{"formula": "monoclinic HfO2", "case": "(Nb_Hf + Ca_Hf) complex, charge 0, spin 1/2, about C1 symmetry, nucleus: Hf with 7 O at 2.04 to 2.25 Å, 3.79 Å from the atom with the most spin", "xc": "DD-PBE0 on HSE06 geometries", "remark": "this charge is never the stable one; the isotropic part lacks core polarization", "isotropic hyperfine coupling constant of ¹⁷⁷Hf [MHz]": -3.15, "axial part (A∥ − A_iso)/2 of the ¹⁷⁷Hf hyperfine tensor [MHz]": 0.05}